When Ga substituting for Al in Heusler VMn2Al [Fm-3m] (1 in 8) is calculated with DFT-PBE (remark: doubtful), the cell length a is 5.811 Å, the ⟨d_NN⟩ (dopant site, 8-fold coordination) is 2.524 Å and the volume change per atom is -0.025 %.
We ran DFT-PBEsol on O substituting for N (next to 2 Al and 2 Ga) in AlGa2N3 [Cmc21] (5.56% O) and found that its cell length a is 9.509 Å, its b is 5.482 Å, its c-axis length is 5.151 Å, its ⟨d_NN⟩ (dopant site, 4-fold coordination) is 1.993 Å and its volume change per atom is 1.179 %.
When a (0001) surface slab of Ga₁₃C₂ (about 12 Å thick) is calculated with DFT-PBEsol, the cell length a is 7.604 Å, the average nearest-neighbour interatomic distance is 2.162 Å and the vertical height h between the lowest and highest atoms is 10.54 Å.
We ran DFT-PBEsol on Ti₄C₃N [R3̄m] and found that its cell length a is 3.022 Å, its c-axis length is 29.57 Å, its ρ is 5.144 g/cm3, its average nearest-neighbour interatomic distance is 2.121 Å and its minimum distance between any two atoms is 2.107 Å.